First-principles data

Al1 N1 Nb1 [#129]
functional: r2SCAN meta-GGA
ΔHf: -0.67 eV atom⁻¹

Li3 Pd8 Pt1 [#166]
functional: r2SCAN meta-GGA
ΔHf: -0.13 eV atom⁻¹

V2Rh3 [I4/mmm]
functional: DFT (PBEsol)
ΔHf: -0.32 eV atom⁻¹

S2 Se4 Sn3 [#156]
functional: DFT-LDA
remark: doubtful: it includes the strain energy of another functional's geometry
ΔHf: -0.38 eV atom⁻¹

Ta5Al3 [I4/mcm]
functional: PET-MAD-S 1.6 (machine-learned potential)
ΔHf: -0.28 eV atom⁻¹

Cd2 Mg1 S1 Se2 [#44]
functional: MACE-MPA-0 (machine-learned potential)
ΔHf: -0.86 eV atom⁻¹

As1 Nb1 O10 Ta2 [#8]
functional: DFT (PBEsol)
ΔHf: -2.40 eV atom⁻¹

Ca4As2ClI [R-3m]
functional: BLYP
ΔHf: -1.79 eV atom⁻¹